crystal, space group, method, largest on-site spin moment [Bohr magnetons]
Ca3Mn2Ga2, Pbcm, DFT-PBE, 3.390